amorphous C96H54 (a-C:H, [H] = 36 at.%), one HF molecule, at one cell's bottleneck, in a ring of 27 C atoms, centred 1.53 Å from the nearest atom of the undisturbed glass, closest contact H to H 1.69 Å / r2SCAN+rVV10 (remark: not checked against measurements; the glass is a bond-switching model) / permeation barrier (highest point on the lowest-barrier path through the glass, relative to the free gas): 0.65 eV / activation energy for diffusion, from the most stable site to the top of the easiest path through the glass: 1.13 eV / change in the permeation barrier due to zero-point motion: 0.06 eV
a-InGaZnO4, one He atom, at one cell's bottleneck, in a ring of 3 Ga, 1 Zn and 4 O atoms, centred 1.67 Å from the nearest atom of the undisturbed glass, closest contact He to O 2.05 Å / rev-vdW-DF2 on r2SCAN+rVV10 geometries (remark: not checked against measurements; a learned potential made the glass) / permeation barrier (highest point on the lowest-barrier path through the glass, relative to the free gas): 1.47 eV / activation energy for diffusion, from the most stable site to the top of the easiest path through the glass: 0.96 eV
a-Si4O5N2, one Ar atom, at one cell's bottleneck, in a ring of 6 Si, 1 N and 5 O atoms, centred 1.97 Å from the nearest atom of the undisturbed glass, closest contact Ar to O 2.54 Å / rev-vdW-DF2 on r2SCAN+rVV10 geometries (remark: not checked against measurements; a learned potential made the glass) / permeation barrier (highest point on the lowest-barrier path through the glass, relative to the free gas): 2.15 eV / activation energy for diffusion, from the most stable site to the top of the easiest path through the glass: 2.38 eV
hydrogenated amorphous Si network (H12Si108) in which 10% of the atoms are H, one HF molecule, at one cell's bottleneck, in a ring of 10 Si atoms, centred 2.02 Å from the nearest atom of the undisturbed glass, closest contact H to Si 2.22 Å / r2SCAN on r2SCAN+rVV10 geometries (remark: not checked against measurements; a learned potential made the glass; bonds of the glass change; for the intact gas, which may also react with the glass; another electronic state may be lower; one of the path's saddles is unconfirmed, so the barrier may be too low) / permeation barrier (highest point on the lowest-barrier path through the glass, relative to the free gas): 2.49 eV / activation energy for diffusion, from the most stable site to the top of the easiest path through the glass: 2.71 eV
phosphosilicate glass with one P to eight Si (modelled as Si32P4O74), one NO molecule, at one cell's bottleneck, in a ring of 9 Si, 1 P and 10 O atoms, centred 1.48 Å from the nearest atom of the undisturbed glass, closest contact N to O 2.53 Å / PBE0-D3(BJ) on r2SCAN+rVV10 geometries (remark: not checked against measurements; the glass is a bond-switching model; the search can miss sites where the gas takes an electron or reacts) / permeation barrier (highest point on the lowest-barrier path through the glass, relative to the free gas): 0.87 eV / activation energy for diffusion, from the most stable site to the top of the easiest path through the glass: 1.20 eV
amorphous silicon nitride with 20 at.% incorporated H (SiN:H, simulated as Si44N62H26), one H2O molecule, at one cell's bottleneck, in a ring of 9 Si and 9 N atoms, centred 1.4 Å from the nearest atom of the undisturbed glass, closest contact H to N 1.49 Å / r2SCAN on r2SCAN+rVV10 geometries (remark: not checked against measurements; the glass is a bond-switching model; for the intact gas, which may also react with the glass) / permeation barrier (highest point on the lowest-barrier path through the glass, relative to the free gas): 1.15 eV / activation energy for diffusion, from the most stable site to the top of the easiest path through the glass: 1.73 eV
BPSG oxide with atomic ratios B/Si = 3/14 and P/Si = 2/14 (simulation cell Si28B6P4O75), one Xe atom, at one cell's bottleneck, in a ring of 5 Si, 2 P and 7 O atoms, centred 0.87 Å from the nearest atom of the undisturbed glass, closest contact Xe to O 2.87 Å / rev-vdW-DF2 on r2SCAN+rVV10 geometries (remark: not checked against measurements; the glass is a bond-switching model; bonds of the glass change; counted from a lower form of the glass) / permeation barrier (highest point on the lowest-barrier path through the glass, relative to the free gas): 1.98 eV / activation energy for diffusion, from the most stable site to the top of the easiest path through the glass: 2.05 eV
CH2-bridged OSG (SiCOH) with CH2 at 25% of the bridging sites (modeled as Si32C16O48H32), one Ne atom, at one cell's bottleneck, in a ring of 8 Si, 2 C and 6 O atoms, centred 2.15 Å from the nearest atom of the undisturbed glass, closest contact Ne to H 2.24 Å / r2SCAN on r2SCAN+rVV10 geometries (remark: not checked against measurements; the glass is a bond-switching model) / permeation barrier (highest point on the lowest-barrier path through the glass, relative to the free gas): 0.40 eV / activation energy for diffusion, from the most stable site to the top of the easiest path through the glass: 0.46 eV
porous carbon-doped oxide (SiCOH) with a methyl-to-silicon ratio of 2:3 (Si27C18O45H54 supercell), one H2O molecule / r2SCAN on r2SCAN+rVV10 geometries (remark: the same calculation in r2SCAN+rVV10 missed its lab check on average over such films; the glass is a bond-switching model; in some cells one of the path's saddles is unconfirmed, so the barrier may be too low, or a lower path may be missing) / median Ea for permeation (highest transition state on the easiest route through the glass vs. the free gas, n = 5 cells): -0.15 eV / median of ETS − E_min for diffusion over 5 cells (TS: highest point of the easiest path through the glass, min: lowest-energy site): 0.19 eV
borosilicate glass with four B to 15 Si (modelled as Si30B8O72), one Ar atom, at one cell's bottleneck, in a ring of 8 Si, 3 B and 11 O atoms, centred 1.92 Å from the nearest atom of the undisturbed glass, closest contact Ar to O 2.67 Å / r2SCAN+rVV10 (remark: not checked against measurements; the glass is a bond-switching model) / permeation barrier (highest point on the lowest-barrier path through the glass, relative to the free gas): 0.88 eV / activation energy for diffusion, from the most stable site to the top of the easiest path through the glass: 1.13 eV / change in the permeation barrier due to zero-point motion: 0.02 eV
SiO2 glass with six Si atoms per OH group (represented by Si36O75H6), one He atom, at one cell's bottleneck, in a ring of 7 Si and 7 O atoms, centred 1.98 Å from the nearest atom of the undisturbed glass, closest contact He to H 2.07 Å / rev-vdW-DF2 on r2SCAN+rVV10 geometries (remark: not checked against measurements; the glass is a bond-switching model) / permeation barrier (highest point on the lowest-barrier path through the glass, relative to the free gas): 0.32 eV / activation energy for diffusion, from the most stable site to the top of the easiest path through the glass: 0.38 eV
hydrogenated amorphous silicon carbonitride (SiCN:H) with 39% H (modelled as Si36N22C28H54), one NH3 molecule, at one cell's bottleneck, centred 1.9 Å from the nearest atom of the undisturbed glass, closest contact N to H 2.02 Å / r2SCAN+rVV10 (remark: not checked against measurements; the glass is a bond-switching model) / permeation barrier (highest point on the lowest-barrier path through the glass, relative to the free gas): 0.21 eV / activation energy for diffusion, from the most stable site to the top of the easiest path through the glass: 0.82 eV / change in the permeation barrier due to zero-point motion: 0.09 eV
methyl-terminated OSG (SiCOH) with Me/Si = 1.0 (Si22C22O33H66 cell), one Ne atom, at one cell's bottleneck, centred 1.44 Å from the nearest atom of the undisturbed glass, closest contact Ne to H 2.37 Å / r2SCAN+rVV10 (remark: not checked against measurements; the glass is a bond-switching model) / permeation barrier (highest point on the lowest-barrier path through the glass, relative to the free gas): 0.17 eV / activation energy for diffusion, from the most stable site to the top of the easiest path through the glass: 0.30 eV / change in the permeation barrier due to zero-point motion: 0.02 eV
densified amorphous SiO2, one H2 molecule, at one cell's bottleneck, in a ring of 10 Si and 10 O atoms, centred 1.84 Å from the nearest atom of the undisturbed glass, closest contact H to O 2.16 Å / rev-vdW-DF2 on r2SCAN+rVV10 geometries (remark: not checked against measurements; the glass is a bond-switching model) / permeation barrier (highest point on the lowest-barrier path through the glass, relative to the free gas): 0.78 eV / activation energy for diffusion, from the most stable site to the top of the easiest path through the glass: 0.85 eV
amorphous SiOCN network in which 11% of the atoms are hydrogen (simulation cell Si40O40N18C10H14), one Kr atom / PBE0-D3(BJ) on r2SCAN+rVV10 geometries (remark: not checked against measurements; the glass is a bond-switching model) / median Ea for permeation (highest transition state on the easiest route through the glass vs. the free gas, n = 5 cells): 1.41 eV / median of ETS − E_min for diffusion over 5 cells (TS: highest point of the easiest path through the glass, min: lowest-energy site): 1.76 eV
hydrogen-free silicon oxycarbide glass with 9 atomic percent carbon (simulated as Si42C10O64), one Kr atom, at one cell's bottleneck, in a ring of 9 Si and 9 O atoms, centred 2.46 Å from the nearest atom of the undisturbed glass, closest contact Kr to O 2.66 Å / rev-vdW-DF2 on r2SCAN+rVV10 geometries (remark: not checked against measurements; the glass is a bond-switching model) / permeation barrier (highest point on the lowest-barrier path through the glass, relative to the free gas): 1.03 eV / activation energy for diffusion, from the most stable site to the top of the easiest path through the glass: 1.36 eV